First-principles data

r2SCAN+rVV10 predicts that Ba2GaAsO [P21/m] (remark: without LO-TO splitting) has a highest optical phonon frequency at Γ of 500 cm^-1.
r²SCAN predicts that CuMgLaP2 [P3m1] (remark: signs depend on the cell's orientation) has a piezoelectric tensor component e15 of -0.58 C/m2, a piezoelectric tensor component e22 of 0.48 C/m2, a piezoelectric tensor component e31 of -0.21 C/m2 and a piezoelectric tensor component e33 of 1.06 C/m2.